Simulation summary

When Mg₃ZnCd₂Te₆ in Cm, monoclinic is calculated with GLLB-SC, the harmonic average of the effective mass of holes over crystal directions is 0.309 m0.